| formula | system | method | remark | core-level O 1s binding energy (from the vacuum level of the adsorbate-free surface, calibrated to one measured line) [eV] | core-level O 1s binding-energy shift (relative to the substrate's own line) [eV] |
|---|---|---|---|---|---|
| bare amorphous Al2O3 | O atom (in C2H5O; bonded to C, and to Al of the surface; accepting an H bond from O) of reacted EtOH (split into C2H5O (on Al) and H (on O)), coverage 0.90 per nm² | HSE06 ΔSCF on r2SCAN+rVV10 geometries | one small patch, and a learned potential made the glass; other products may be lower | 537.01 | 0.18 |
| a-HfO2 (6.7 OH/nm²) | surface O atom (bonded to H and Hf, and to Al of the adsorbate; accepting an H bond from O; 2.0 Å below the adsorbate-free surface's top heavy atom) beside the adsorbed product of the step O-H* + AlMe2(OiPr) → O-AlMe(OiPr)* + CH4, coverage 0.84 × 10¹⁴ cm⁻² | HSE06 ΔSCF on r2SCAN+rVV10 geometries | its lab check passed, but had no case like this; one small patch, and a learned potential made the glass; the product may have lower forms | 536.67 | 2.32 |
| ZrO2(-111) (monoclinic, hydroxylated, bridging OH at 4.5 nm⁻²) | O atom (bonded to C and Si, and to Zr of the surface; accepting an H bond from O) of intact adsorbed SiMe3(OEt), coverage 0.75 × 10¹⁴ cm⁻² | HSE06 ΔSCF on r2SCAN+rVV10 geometries | its lab check passed, but had no case like this; a bond of the surface opens | 537.68 | 3.05 |
| α-cristobalite SiO2(101) slab terminated by 2.4 Me3SiO and 2.4 OH groups per nm² of surface | O atom (in CH2O; bonded to C, and to Si of the surface; accepting an H bond from O) of reacted HCHO (turned into C2H5O (with CH3 from the slab, on Si)), coverage 0.61 × 10¹⁴ cm⁻² | HSE06 ΔSCF on r2SCAN+rVV10 geometries | its lab check passed, but had no case like this; one of several forms of this termination; other products may be lower | 537.14 | -0.09 |